{"compound": "SiOₓ (amorphous, x = 1.5, cell formula Si44O66)", "system": "one Ar atom, at one cell's bottleneck, in a ring of 7 Si and 5 O atoms, centred 1.96 Å from the nearest atom of the undisturbed glass, closest contact Ar to O 2.54 Å", "method": "r²SCAN+rVV10", "remark": "not checked against measurements; the glass is a bond-switching model", "permeation activation energy EP (maximum along the most favorable pathway through the glass, measured from the free gas) [eV]": 1.62, "diffusion activation energy ED (maximum along the most favourable pathway through the glass, measured from the most stable site) [eV]": 1.88, "ZPE correction to the activation energy of permeation [eV]": 0.03}
{"compound": "GeS2 in the amorphous state", "system": "one CH4 molecule, at one cell's bottleneck, in a ring of 12 Ge and 12 S atoms, centred 2.61 Å from the nearest atom of the undisturbed glass, closest contact H to S 2.55 Å", "method": "rev-vdW-DF2 on r²SCAN+rVV10 geometries", "remark": "not checked against measurements; a learned potential made the glass", "permeation activation energy EP (maximum along the most favorable pathway through the glass, measured from the free gas) [eV]": 0.25, "diffusion activation energy ED (maximum along the most favourable pathway through the glass, measured from the most stable site) [eV]": 0.60}
{"compound": "GeSe2 in the amorphous state", "system": "one CH4 molecule, in the limiting constriction of one cell, whose centre lies 2.5 Å from the nearest atom of the undistorted network, shortest contact 2.51 Å for H···Se", "method": "rev-vdW-DF2 on r²SCAN+rVV10 geometries", "remark": "not checked against measurements; a learned potential made the glass", "permeation activation energy EP (maximum along the most favorable pathway through the glass, measured from the free gas) [eV]": 0.92, "diffusion activation energy ED (maximum along the most favourable pathway through the glass, measured from the most stable site) [eV]": 1.22}